DFT results

* orthorhombic BaLaNaS3 [Cmcm]: MACE-MPA-0 (machine-learned potential) (remark: without LO-TO splitting) top zone-centre optical mode 301 cm-1
* triclinic C14H6Mn2O6 [P-1], at 3 GPa: DD-r2SCANH theoretical bandgap 5.28 eV
* tetragonal Ti2MnIr2PdAl2 [P-4m2]: r2SCAN theoretical bandgap 0.00 eV
* Hf4AlC2As [P-6m2], on the lattice of Hf4SnC2As: rMGGAC density of states N(E) averaged over approximately EF ± 0.2 eV 0.373 states/eV per atom
* ZrNb2AlC2 [P63/mmc]: HSE06 (remark: doubtful: it includes the strain energy of another functional's geometry) E_form -0.80 eV atom⁻¹
* orthorhombic KAg3ZrSe2S2 [Cmm2], +3% biaxial strain in the (001) plane: r2SCAN0 theoretical bandgap 3.01 eV
* Sc2InTe [R3m]: optB88-vdW density of states N(E) averaged over approximately EF ± 0.2 eV 0.856 states/eV per atom, average vF 2.454 10⁵ m/s
* tetragonal SrMnPb [P4/nmm]: PBEsol (remark: not the ground state) V/N 27.8 Å3/atom